Simulation summary

| crystal | space group | system | theory | remark | result |
|---|---|---|---|---|---|
| rhombohedral Ba₃La₄O₉ | R3 | S_O defect (site 3 of 3), 1 out of 18 | HSE06 hybrid DFT | - | energy of substitution 1.5 eV |
| tetragonal Y₃PdAg₂ | P4/mmm | (110) surface plane, film 5.0 angstroms in thickness | vdW-DF3-opt2 | - | work function Φ 3.4 eV |
| Mn₂Ga₅ | - | thin (100)-oriented layer, slab thickness of about 9 Å | r2SCAN meta-GGA | - | net magnetic moment μ 0.8 μB/atom |
| hexagonal ErCuSi | P6₃/mmc | Lu_Er defect, 1 out of 8 | r2SCAN meta-GGA | - | spin polarization near the Fermi level -72.84 %; cell spin magnetic moment 20.68 μB; largest atomic spin magnetic moment 2.880 μB |
| monoclinic Rb₂PbSnGeSe₄ | Cm | - | r2SCAN meta-GGA | doubtful: two programs disagree under PBEsol | hole effective mass mh* harmonically averaged over directions 0.518 mₑ |
| orthorhombic Ag₉Cu | Pmmm | neutral Bᵢ defect, supercell of 40 atoms | GGA-PBEsol | - | density of states within about 0.4 eV of the Fermi energy 0.268 states/eV per atom |
| PtAg3 | P-6m2 | Mg substituting for Ag (next to 12 Ag), 3.7% Mg | HSE06 hybrid DFT | doubtful | density of states within about 0.4 eV of the Fermi energy 0.252 states/eV per atom |
| rhombohedral NaLi₂Au₃C₆ | R32 | - | GGA-PBEsol | - | polycrystalline shear modulus in the Voigt-Reuss-Hill approximation 20.29 GPa; modulus of elasticity (Hill average) 51.74 GPa; highest Gamma-point phonon wavenumber of the calculated cell 1995 cm-1; energy relative to the composition-weighted average of LiAuC₂ and NaAuC₂ in their P6̄m2 forms 1.190 meV atom⁻¹; isotropic Poisson ratio (VRH) 0.275 |